DFT results

Calculations on tetragonal TiNb2Al2 in P4/mbm with SCAN yield an average volume per atom of 16.9 Å3/atom.

Calculations on cubic Ar in Pm-3n (at a pressure of 1.5 GPa) with rVV10 yield an average volume per atom of 30.2 Å3/atom.